DFT results

Q: What does DFT (r2SCAN) give for PbAl2ZrO6 (I-42m) (at 10 GPa)?
A: The (V − V$_0$)/V$_0$ is -4.368 %.

Q: What does DFT (PBEsol) give for a sheet of NbO2 (-1.6% uniaxial strain along a shortest lattice vector) (remark: doubtful: the cells may differ in a second way, such as a distortion that only some of them made, so their differences needn't come from the stated change)?
A: The electron work function is 7.01 eV.

Task: estimate the DFT (PBEsol) result for a 2D form of WTaS$_2$Se$_2$.
Answer: density of states within about 0.2 eV of the Fermi energy 0.483 states/eV per atom

Task: estimate the SevenNet-l3i5 (machine-learned potential) result for Ti2TaNb2N5 (C2/m).
Answer: formation energy -1.28 eV/atom